{"compound": "hexagonal lanthanum(III) oxide", "space_group": "#164", "system": "nitrogen-for-oxygen substitution next to a vacancy on the lanthanum sublattice, charge -3, spin 1/2, on the O site with 6 La at a mean 2.73 Å, about C1 symmetry, nucleus: La with 6 O at 2.38 to 2.75 Å and 1 N at 2.74 Å, 2.74 Å from the atom with the most spin, mean of 2 alike", "method": "HSE06 hybrid DFT", "remark": "the isotropic part lacks core polarization", "principal ¹³⁹La hyperfine coupling of smallest magnitude [MHz]": -11.9, "¹³⁹La A-tensor principal component (intermediate in magnitude) [MHz]": -15.3, "principal ¹³⁹La hyperfine coupling of largest magnitude [MHz]": -18.3}